formula & symmetry & case & theory & remark & step energy per repeat unit along the edge [meV] & E_step per unit length [meV/Å] \\
\hline
Co & Fm-3m & step along [011] on the (100) surface, unreconstructed, one layer high, from the vicinal (5 -1 1) surface with terraces 6.1 Å wide & RPBE on rescaled PBEsol geometries & the same calculation in r2SCAN+rVV10 missed its lab check & 189 & 75.2 \\